Computed values

Ni2NCl (space group P3m1) by AM05 => density of electronic states g(E) within roughly 0.2 eV on either side of the Fermi level 0.803 states/eV per atom, mean Fermi speed 2.401 10⁵ m/s
Sr2ZrRuO6 (space group Pmm2) by MACE-MPA-0 (machine-learned potential) => lowest Γ-point phonon frequency excluding acoustic modes (imaginary reported as negative) -79.23 cm^-1
Ti4PtNi3Si4 (space group No. 6) by r2SCAN => calculated density 6.960 g/cm³, average distance from each atom to its closest neighbor 2.404 Å, lattice constant a 6.189 Å, cell length b 3.677 Å, lattice parameter c 7.077 Å, interaxial angle β in the conventional cell 90.38 degrees
Zn3GeO4 (space group No. 160) by LDA (remark: doubtful) => orientationally averaged effective hole mass (harmonic average) 3.029 m0
BaPd2As2 (space group No. 139), relaxed from C2/m by PBE (remark: doubtful: it includes the strain energy of another functional's geometry) => ΔE (vs. P4/mmm phase) -9.96 meV/atom
Pb4SnSe5 (space group No. 139) by GFN1-xTB (tight binding) => volume 25.2 Å3/atom
PbCdSSe (space group No. 25) by PET-OMat-S (machine-learned potential) => bulk modulus B 29 GPa
CoCuAl5 (space group Cm) by PBEsol => shortest Al nearest-neighbour distance 2.475 Å, maximum first-shell bond length around aluminum 3.037 Å
TiO2 (space group P3121), +1% uniaxial strain along [0001] by PBE => average Poisson strain -0.428 %
BiSbTe4 (space group No. 12) by PBEsol => enthalpy of formation -0.06 eV per atom
AuCu3-type ThSn3 (space group Pm-3m) by optB86b-vdW => bulk modulus B 74 GPa
rock-salt InAs (space group Fm-3m), -0.8% uniaxial strain along [110] by GFN1-xTB (tight binding) => total energy per atom referenced to zero strain -0.094 meV/atom, uniaxial tensile stress (negative in compression) 0.092 GPa